DFT results

the elementary step CH3Cl* + * → CH3* + Cl* on tetragonal MoSi2(112) with Si termination was studied in RPBE//rev-vdW-DF2, where its energy barrier for the surface reaction from the adsorbed initial state equals 0.77 eV and its E_TS relative to the gas-phase reactant equals 0.83 eV.

CH3OH* → CH2OH* + H* on ethylbenzene-precovered Ru(0001) (1.3 molecules/nm²) (1.59 nm² cell, PhEt: ethylbenzene) was studied in optB88-vdW//rev-vdW-DF2 (remark: the same calculation in rev-vdW-DF2 missed its lab check on clean surfaces' barriers), where its energy barrier for the surface reaction from the adsorbed initial state equals 0.85 eV and its transition-state energy relative to the separately adsorbed products equals 1.00 eV.

Within harmonic transition-state theory on r²SCAN+rVV10//rev-vdW-DF2, CH2CCH(a) → CH2CC(a) + H(a) on the Ir(211) facet (remark: the same calculation in rev-vdW-DF2 missed its lab check on barriers) is found to have a log10 of the forward rate coefficient in s⁻¹ at 200 °C of 9.5, a log10 of the forward rate coefficient in s⁻¹ at 300 °C of 10.2, a log10 of the forward rate coefficient in s⁻¹ at 400 °C of 10.7 and a log10 of the reverse rate coefficient in s⁻¹ per surface site at 300 °C, for unit coverages of the reacting species of 4.8.

Within rev-vdW-DF2//r²SCAN+rVV10, ZrCl4 adsorbed on Si(100)-(2×1) with one NH2 and one H per dimer, all NH2 on the same side of the row (molecular adsorption, coverage 0.85 nm⁻²) (remark: not checked against measurements) is found to have an adsorbate binding energy E_b (more negative = stronger binding) of -1.58 eV.

Within r²SCAN, an O atom (bonded to 2 In and 2 Zn; 3.12 Å from the defect) at an O vacancy holding one H (charge -1; as H on metal; the missing O was bonded to 1 In and 3 Zn; nearest metals Zn at 1.5 Å, Zn at 1.8 Å, In at 2.0 Å, Zn at 2.5 Å and Zn at 3.1 Å) in In-Zn-O in the amorphous phase (In:Zn at. ratio 1:3) (remark: not checked against measurements; a learned potential made the glass; it may ionize in a larger cell; metals trap two of the electrons, and in HSE06 such forms are almost never as stable as charge +1; without the cell's charged background, about 0.2 eV higher per unit of positive charge; with the core hole its sign may differ) is found to have an initial-state O 1s core-level binding energy shift relative to the O average in the defect-free film of -0.19 eV and an O 1s binding energy shift in the initial-state approximation, relative to the same atom without the defect of -0.07 eV.

TiBr4 on α-cristobalite SiO2(101) with 2.4 trimethylsiloxy and 2.4 OH groups per nm² (molecular adsorption, coverage 0.61 nm⁻²) was studied in rev-vdW-DF2//r²SCAN+rVV10 (remark: not checked against measurements; distant slab atoms move, so it may depend on the cell's size; one of several forms of this termination), where its adsorbate binding energy E_b (more negative = stronger binding) equals -0.33 eV.

the reaction Pt(CH3)2(cod)(g) + 1/3 Si3H8(g) → PtSi(s) + 5 C2H2(g) + 16/3 H2(g) (cod: 1,5-cyclooctadiene) was studied in ωB97M(2) with measured sublimation enthalpies and rev-vdW-DF2's formation energy of the solid (remark: the same calculation in ωB97M-V missed its lab check), where its heat of reaction at 298 K (ΔH) equals 9.44 eV.

Within r²SCAN, a Ga atom (bonded to 4 O at 1.81 to 1.89 Å) (the lower in coupling of 2 such) in amorphous In-Ga-Zn oxide (In:Ga:Zn = 1:1:2) (defect-free, quenched sample 2) (remark: such values missed their lab check; a learned potential made the glass) is found to have a gallium-71 quadrupolar coupling C_Q of -12.6 MHz and an EFG tensor asymmetry of 0.84.

A phosphorus–hydrogen defect pair (P_Si–H_i) in 4H-SiC (P63mc, hexagonal) (h configuration on the Si sublattice, M(q = +2) = 0 μ_B, M(q = +1) = 1 μ_B, with the q = +2 state metastable) was studied in DD-r²SCAN (remark: one charge is never the lowest (negative U); the pair isn't bound at some charges; one vibration describes it poorly; from an extrapolated curve; such barriers missed their lab check, and real ones can be far lower), where its Marcus-theory energy barrier to electron capture, initial charge +2 equals 0.01 eV and its Marcus-theory energy barrier to hole capture, initial charge +1 equals 0.00 eV.

the gas-phase MoO2Br2···Si(OOH)(OSiH3)3 prereaction complex leading to MoO(OOSi(OSiH3)3)(OH)Br2 (singlet; second reactant: a molecular model of a hydroperoxide; surface modeled: silica) was studied in ωB97X-D3(BJ), where its entropy relative to the separated reactants at 298 K and 1 bar equals -200.4 J/(mol K), its r(Mo–O) for the extra bond linking the two reactants equals 2.55 Å, its Mayer bond order of the additional Mo–O bond between the two reactants equals 0.14 and its sum of Hirshfeld atomic charges Σq over the fragment from reactant 1 equals 0.03 e.

Within r²SCAN, an O atom (bonded to 4 Zn; 2.85 Å from the defect) at interstitial H (charge +1; as a hydroxyl; nearest metals Ga at 2.3 Å, Zn at 2.6 Å, Ga at 2.7 Å, Zn at 2.9 Å and Zn at 3.1 Å) in amorphous Ga-Zn oxide (Ga:Zn = 1:5) (remark: not checked against measurements; a learned potential made the glass; without the cell's charged background, about 0.2 eV higher per unit of positive charge; with the core hole its sign may differ) is found to have an initial-state O 1s core-level binding energy shift relative to the O average in the defect-free film of -0.28 eV and an O 1s binding energy shift in the initial-state approximation, relative to the same atom without the defect of -0.02 eV.

Within HSE06 on r²SCAN+rVV10 geometries, a vacuum-separated ZrO2 (010) slab containing 6 cation planes and constructed from the non-centrosymmetric orthorhombic structure (space group Pca2_1) (polar axis [001], HCl-covered surfaces (1 HCl/27 Å² each)) (remark: not checked against measurements; sensitive to the arrangement of H) is found to have a size of the vacuum-level shift from one face to the other of 0.00 eV and an ionisation energy change ΔIE from the bare film (bulk band-edge reference, two-face average) of 0.64 eV.

Within r²SCAN with a full core hole, an O atom (neighbours In at 2.09 Å (which has 6 O), In at 2.11 Å (6 O), In at 2.24 Å (6 O), In at 2.25 Å (6 O)) in amorphous indium gallium zinc oxide with an atomic ratio of In:Ga:Zn = 5:1:3 (melt-quench model no. 1, without defects, 1 eV smearing, energy calibration from the experimental ZnO peak position) (remark: such values missed their lab check; a learned potential made the glass) is found to have a X-ray absorption onset E_onset at the O K edge (0.25 Mb criterion) of 531.62 eV, a center of gravity of the O K-edge absorption from 528 to 548 eV of 538.58 eV, an O K-edge XAS peak position (1st of 3 peaks) of 533.1 eV, an O K-edge XAS peak position (peak 2 of 3) of 538.0 eV and an energy of the 3rd of 3 absorption maxima at the oxygen K edge of 541.5 eV.

A Zn atom (bonded to 4 O; 2.71 Å from the defect) at interstitial H (charge -1; as a hydroxyl; nearest metals In at 2.6 Å, Zn at 2.7 Å, In at 2.8 Å, Zn at 2.8 Å and Zn at 2.9 Å) in In-Zn-O in the amorphous phase (In:Zn at. ratio 1:2) was studied in r²SCAN (remark: such values missed their lab check; a learned potential made the glass; metals trap two of the electrons, and in HSE06 such forms are almost never as stable as charge +1; includes a lasting rearrangement of the glass), where its ⁶⁷Zn quadrupolar coupling constant C_Q equals 7.3 MHz and its EFG tensor asymmetry equals 0.45.

rutile TiO2 with 1 Al for Ti and 1 interstitial H in 8 formula units (lowest arrangement found, stress-free, space group P1, the ideal rutile cell's axes a ≤ b) was studied in PBEsol on r²SCAN+rVV10 geometries (remark: not checked against measurements), where its average BEC of Al along a equals 3.59 e, its mean Born effective charge Z*_bb of Al equals 3.53 e, its mean Al Born charge Z* parallel to the c axis equals 3.88 e, its average BEC of Ti along a equals 5.72 e, its mean Born effective charge Z*_bb of Ti equals 5.89 e and its mean Ti Born charge Z* parallel to the c axis equals 6.93 e.

Within ωB97M-V//ωB97X-D3(BJ), gaseous ReO2 (name: rhenium dioxide) is found to have a ground-state 2S + 1 value of 4.